{"formula": "trigonal NaGaTi2O2", "sg": "P-3m1, #164", "xc": "DFT-r2SCAN", "density [g/cm³]": 4.91, "cohesive energy [eV/atom]": 5.07, "states at Fermi level [per eV per atom]": 0.363}
{"formula": "cubic FeN", "sg": "F-43m, #216", "xc": "DFT-r2SCAN", "density [g/cm³]": 5.30, "energy above competing phases [meV/atom]": -106, "cohesive energy [eV/atom]": 4.88}
{"formula": "tetragonal BaNb4O6", "sg": "P4/mmm, #123", "xc": "DFT-r2SCAN", "density [g/cm³]": 6.96, "energy above competing phases [meV/atom]": -3, "cohesive energy [eV/atom]": 6.74, "states at Fermi level [per eV per atom]": 0.21}
{"formula": "orthorhombic TlBi3O4I2", "sg": "Amm2, #38", "xc": "DFT-r2SCAN", "density [g/cm³]": 8.18, "energy above competing phases [meV/atom]": 34, "cohesive energy [eV/atom]": 3.39}
{"formula": "VSiAs", "sg": "I4/mmm", "xc": "DFT-r2SCAN", "density [g/cm³]": 5.87, "energy above competing phases [meV/atom]": 190, "cohesive energy [eV/atom]": 4.35, "states at Fermi level [per eV per atom]": 0.44}
{"formula": "tetragonal Li2PbSiS4", "sg": "I-42m, #121", "xc": "DFT-r2SCAN", "density [g/cm³]": 3.84, "energy above competing phases [meV/atom]": -6, "cohesive energy [eV/atom]": 3.90}
{"formula": "monoclinic BaN2", "sg": "C2/m, #12", "xc": "r2SCAN+D3", "density [g/cm³]": 4.78, "energy above competing phases [meV/atom]": 56}
{"formula": "1T-TaS2", "sg": "P-3m1, #164", "xc": "r2SCAN+rVV10", "density [g/cm³]": 6.97, "energy above competing phases [meV/atom]": 28, "cohesive energy [eV/atom]": 6.02, "states at Fermi level [per eV per atom]": 0.49, "measured": "density = 7.1 g/cm³ (1s, pycnometry); TaS2 (phase not stated): cohesive energy = 5.87 eV per atom"}
{"formula": "orthorhombic Ca2SnO4", "sg": "Pbam, #55", "xc": "DFT-r2SCAN", "density [g/cm³]": 4.79, "energy above competing phases [meV/atom]": -26, "cohesive energy [eV/atom]": 5.42}
{"formula": "hexagonal SmHg2", "sg": "P6/mmm, #191", "xc": "DFT-r2SCAN", "density [g/cm³]": 12.39, "energy above competing phases [meV/atom]": -22, "states at Fermi level [per eV per atom]": 0.57}
{"formula": "triclinic CaGa2SiO6", "sg": "P-1, #2", "xc": "DFT-r2SCAN", "density [g/cm³]": 4.50, "energy above competing phases [meV/atom]": 12, "cohesive energy [eV/atom]": 5.63}
{"formula": "TlSbF6", "sg": "R-3", "xc": "r2SCAN+rVV10", "density [g/cm³]": 5.95, "energy above competing phases [meV/atom]": -167, "cohesive energy [eV/atom]": 3.81}
{"formula": "Y(NH2)3", "sg": "P-1", "xc": "r2SCAN+D3", "density [g/cm³]": 2.07}
{"formula": "NaAlSiO4", "sg": "I-4", "xc": "DFT-r2SCAN", "density [g/cm³]": 2.54, "cohesive energy [eV/atom]": 5.93, "measured": "NaAlSiO4 (low nepheline, hexagonal, P63): density = 2.62 g/cm³ (293 K)"}
{"formula": "monoclinic LaThN2Br", "sg": "P2/m, #10", "xc": "r2SCAN+rVV10", "density [g/cm³]": 7.32, "energy above competing phases [meV/atom]": -56, "cohesive energy [eV/atom]": 6.41}
{"formula": "rhombohedral Y4Se3S3", "sg": "R32, #155", "xc": "DFT-r2SCAN", "density [g/cm³]": 4.22, "energy above competing phases [meV/atom]": 34, "cohesive energy [eV/atom]": 5.56}
{"formula": "triclinic TlH2PO3", "sg": "P1, #1", "xc": "r2SCAN+rVV10", "density [g/cm³]": 4.96, "cohesive energy [eV/atom]": 4.16}
{"formula": "Sc2Co", "sg": "I4/mcm", "xc": "DFT-r2SCAN", "density [g/cm³]": 4.40, "energy above competing phases [meV/atom]": 63, "states at Fermi level [per eV per atom]": 0.97}
{"formula": "monoclinic Na2Ti5O11", "sg": "C2/m, #12", "xc": "DFT-r2SCAN", "density [g/cm³]": 3.56, "energy above competing phases [meV/atom]": 7, "cohesive energy [eV/atom]": 6.28}
{"formula": "As4SeS4", "sg": "C2/c", "xc": "r2SCAN+rVV10", "density [g/cm³]": 3.57, "energy above competing phases [meV/atom]": 42}
{"formula": "hexagonal Mg3NiPt2Sn3", "sg": "P-62m, #189", "xc": "DFT-r2SCAN", "density [g/cm³]": 8.95, "energy above competing phases [meV/atom]": 46, "cohesive energy [eV/atom]": 3.97, "states at Fermi level [per eV per atom]": 0.31}
{"formula": "orthorhombic RbSn2F5", "sg": "Fmm2, #42", "xc": "r2SCAN+rVV10", "density [g/cm³]": 4.93, "energy above competing phases [meV/atom]": 7, "cohesive energy [eV/atom]": 4.15}
{"formula": "orthorhombic Li4TiO4", "sg": "Cmcm, #63", "xc": "DFT-r2SCAN", "density [g/cm³]": 2.61, "energy above competing phases [meV/atom]": -5, "cohesive energy [eV/atom]": 5.07}
{"formula": "cubic Cs3PdH", "sg": "Pm-3m, #221", "xc": "DFT-r2SCAN", "density [g/cm³]": 4.35, "energy above competing phases [meV/atom]": 152, "cohesive energy [eV/atom]": 1.72}